Simulation summary

compound, symmetry, case, functional, total magnetic moment per atom [μB per atom]
IrNi, "P4/mmm, no. 123", using the CoNi cell parameters, r²SCAN, 0.00